Calculations on a surface O atom (bonded to 3 Mo, and to In of the adsorbate; level with the adsorbate-free surface's top heavy atom) beside intact adsorbed InMe3 on Mo(110) with one threefold-site O atom per two top-layer Mo atoms (2×1 periodicity) (adsorbed at a surface density of 0.89 × 10¹⁴ per cm²) with r2SCAN+rVV10 (remark: at best metastable, as a reacted form is lower) yield a shortest O–Mo bond of 2.06 Å, a largest bonded O–Mo distance of 2.08 Å and a bond length between surface O and adsorbate In of 2.40 Å.